First-principles data

La₂Sn₂O₇ pyrochlore, point defect Ta_La, 1 in 8 | DFT (r2SCAN) (remark: doubtful: the moment doesn't fit the electron count, so bands are partly filled on this k-mesh) | net spin magnetization integrated over the cell: 1.889 μ_B | maximum local spin moment: 0.447 μ_B
CdPo (space group #216), point defect Cd_Po⁰, 32-atom cell | MS1 (remark: doubtful: the moment doesn't fit the electron count, so bands are partly filled on this k-mesh) | net spin magnetization integrated over the cell: 0.593 μ_B | maximum local spin moment: 0.034 μ_B
β-SeO₂, point defect Fe_Se (site 1 of 2), 6.25% Fe | DFT (LDA) | net spin magnetization integrated over the cell: 4 μ_B | maximum local spin moment: 2.911 μ_B
Cd₃Hg₂ZnSe₆ (space group #6), point defect Sb_Se (site 5 of 6), 1 in 12 | DFT (r2SCAN) (remark: doubtful: the moment doesn't fit the electron count, so bands are partly filled on this k-mesh) | net spin magnetization integrated over the cell: 0.778 μ_B | maximum local spin moment: 0.208 μ_B
delafossite YCuO₂ (space group #166), point defect Co_Cu, 1 in 7 | r2SCAN+rVV10 | net spin magnetization integrated over the cell: 2 μ_B | maximum local spin moment: 1.848 μ_B
Sr₃V₂O₈ (space group #166), point defect Te_V, 1 in 4 | RS-DDH (remark: doubtful) | net spin magnetization integrated over the cell: 1 μ_B
GaS (space group #166), point defect Mo_Ga, 1 in 14 | r2SCAN+D3(BJ) | net spin magnetization integrated over the cell: 1 μ_B | maximum local spin moment: 0.677 μ_B
cubic perovskite CsCdCl₃, point defect v_Cd⁰, 40-atom cell | DFT (r2SCAN) (remark: doubtful: the moment doesn't fit the electron count, so bands are partly filled on this k-mesh) | net spin magnetization integrated over the cell: 0.750 μ_B | maximum local spin moment: 0.046 μ_B
SrWO₄ (space group #15), point defect Ni_W, 1 in 4 | DFT (r2SCAN) | net spin magnetization integrated over the cell: 4 μ_B | maximum local spin moment: 1.498 μ_B
BaSn₂F₅I (space group #51), point defect v_Ba⁰, 36-atom cell | DFT (r2SCAN) (remark: doubtful: the moment doesn't fit the electron count, so bands are partly filled on this k-mesh) | net spin magnetization integrated over the cell: 1.332 μ_B | maximum local spin moment: 0.256 μ_B
CaPS₃, point defect v_P⁰ in a sheet, 40-atom cell | DFT-PBEsol | net spin magnetization integrated over the cell: 1 μ_B | maximum local spin moment: 0.155 μ_B
CsAgBr₂Cl (space group #139), point defect Br_Ag⁰ (4-fold site), 30-atom cell | DFT (r2SCAN) (remark: doubtful: the moment doesn't fit the electron count, so bands are partly filled on this k-mesh) | net spin magnetization integrated over the cell: 0.514 μ_B | maximum local spin moment: 0.067 μ_B
WOCl₄ (space group #79), point defect Ta_W, 1 in 5 | rev-vdW-DF2 (remark: doubtful: the moment doesn't fit the electron count, so bands are partly filled on this k-mesh) | net spin magnetization integrated over the cell: 0.745 μ_B | maximum local spin moment: 0.110 μ_B
ordered Sr₀.₅Ca₀.₅O (space group #123), point defect P_O (next to 2 Ca and 4 Sr), 1 in 16 | optB88-vdW | net spin magnetization integrated over the cell: 0.998 μ_B | maximum local spin moment: 0.318 μ_B
MnAlGe (space group Pnma), neutral Mn-on-Ge antisite, 24-atom cell | DFT (r2SCAN) (remark: doubtful: the moment doesn't fit the electron count, so bands are partly filled on this k-mesh) | net spin magnetization integrated over the cell: 17.74 μ_B | maximum local spin moment: 3.438 μ_B
Ba₂MnTe₃ (space group #62), point defect S_Te (site 3 of 3), 1 in 24 | DFT-PBEsol (remark: not the ground state) | net spin magnetization integrated over the cell: 40 μ_B | maximum local spin moment: 4.214 μ_B
pyrite-type PtN₂, point defect Bi_Pt, 1 in 8 | DFT-PBEsol (remark: doubtful) | net spin magnetization integrated over the cell: 0.295 μ_B | maximum local spin moment: 0.024 μ_B
ordered Mg₀.₅Zn₀.₅O (space group #129), point defect Cu_Zn, 1 in 8 | PBEsol+U | net spin magnetization integrated over the cell: 0.999 μ_B | maximum local spin moment: 0.685 μ_B
Ga₃Al₄As₇ (space group #44), point defect v_Al⁰ (site 2 of 2), 28-atom cell | DFT (LDA) (remark: doubtful) | net spin magnetization integrated over the cell: 0.338 μ_B | maximum local spin moment: 0.038 μ_B
Sr₂As (space group #139), point defect Asᵢ⁰, 30-atom cell | PBE0 (remark: doubtful) | net spin magnetization integrated over the cell: 0.500 μ_B | maximum local spin moment: 0.040 μ_B
β-AgGaO₂, point defect P_O (3-fold site), 1 in 16 | DFT (LDA) | net spin magnetization integrated over the cell: 0.924 μ_B | maximum local spin moment: 0.133 μ_B
zinc-blende CdTe (space group #216), point defect Zr_Cd, 1 in 16 | DFT-PBEsol (remark: doubtful: the moment doesn't fit the electron count, so bands are partly filled on this k-mesh) | net spin magnetization integrated over the cell: 1.75 μ_B | maximum local spin moment: 0.824 μ_B
InGaAl2Sb4 (space group Amm2), neutral Sb vacancy (site 2 of 6), 32-atom cell | DFT (r2SCAN) (remark: doubtful) | net spin magnetization integrated over the cell: 0.333 μ_B | maximum local spin moment: 0.046 μ_B
BaInCrF₆ (space group #156), point defect Hg_In, 1 in 6 | B3PW91 (remark: doubtful: the cells may be in different spin or electronic states, so their differences needn't come from the stated change) | net spin magnetization integrated over the cell: 19 μ_B
Ga7PAs6 (space group Cm), neutral Ga vacancy (site 6 of 7), 42-atom cell | DFT (r2SCAN) (remark: doubtful: the moment doesn't fit the electron count, so bands are partly filled on this k-mesh) | net spin magnetization integrated over the cell: 0.501 μ_B | maximum local spin moment: 0.081 μ_B
K₂CaCdSb₂ (space group #115), point defect Bi_Cd, 1 in 4 | AM05 (remark: doubtful: the moment doesn't fit the electron count, so bands are partly filled on this k-mesh) | net spin magnetization integrated over the cell: 0.704 μ_B | maximum local spin moment: 0.123 μ_B
In₂Al₆AsSb₇ (space group #156), point defect Ge_In (next to 3 As and 1 Sb), 1 in 6 | DFT-PBEsol (remark: doubtful) | net spin magnetization integrated over the cell: 0.186 μ_B | maximum local spin moment: 0.020 μ_B
epsilon-FeSi (space group P213), Ag substituting for Fe, 1 in 32 | PBEsol+SOC (remark: doubtful: the moment doesn't fit the electron count, so bands are partly filled on this k-mesh) | net spin magnetization integrated over the cell: 25.9 μ_B | maximum local spin moment: 1.286 μ_B | magnitude of the largest atomic orbital magnetic moment: 0.054 μ_B
YCrO₄F (space group #12), point defect N_O (site 1 of 3), 1 in 16 | r2SCAN+rVV10 | net spin magnetization integrated over the cell: 1 μ_B | maximum local spin moment: 0.585 μ_B
Cu₂HgO₄ (space group #88), point defect Ag_Hg, 1 in 4 | DFT-PBEsol | net spin magnetization integrated over the cell: 0.999 μ_B | maximum local spin moment: 0.283 μ_B
Cu₂NiAsS₄ (space group #121), point defect Co_Ni, 1 in 4 | hybrid DFT (HSE06) | net spin magnetization integrated over the cell: 5.373 μ_B | maximum local spin moment: 2.200 μ_B
Bi4Sb2Se3Te6 (space group P3m1), neutral Bi vacancy (site 2 of 4), 45-atom cell | rVV10 (remark: doubtful: the moment doesn't fit the electron count, so bands are partly filled on this k-mesh) | net spin magnetization integrated over the cell: 1.358 μ_B | maximum local spin moment: 0.238 μ_B